Computed values

non-defective Hf-O bond near the HfO<sub>2</sub>-on-Si(001) interface, 1.7 Å into the amorphous HfO2 from interface 1, the upper (001) face of Si against HfO2, total charge 0, reaction: among the atoms of Hf-O + HF, a step that breaks Si-O, O-Hf, O-H and Hf-F and forms Si-F, O-H and O-Hf by r2SCAN (remark: one path at one site in one model; a more direct path may be much lower; an end point may not be fully relaxed; only H's modes are counted; not checked against measurements) -> zero-point correction to the forward barrier (with hydrogen) -0.018 eV, zero-point correction to the forward barrier (with deuterium) -0.013 eV, zero-point correction to the reverse barrier (with hydrogen) -0.028 eV, zero-point correction to the reverse barrier (with deuterium) -0.020 eV, zero-point correction to the reaction energy (with hydrogen) 0.010 eV, zero-point correction to the reaction energy (with deuterium) 0.007 eV
beta-carborundum, substitutional Mg impurity at the Si site (MgSi), 3C stacking, S = 1 center with charge 0, roughly C_3v-symmetric by DD-PBE0 on HSE06 geometries -> net spin on all the C atoms 1.83 electrons, net spin on all the Mg atoms 0.10 electrons, net spin on all the Si atoms 0.07 electrons